Computed values

Crystal & Space group & Case & Method & E_surf [J/m2] \\
\hline
TaW & Cmmm & (0 1 0) surface, 9.2 Å slab & PET-OMAD-S (machine-learned potential) & 2.97 \\
HfO4Si & Cmmm & (0 1 0) surface, 12.9 Å slab & PET-OMAD-S+D3(BJ) (machine-learned potential) & 1.70 \\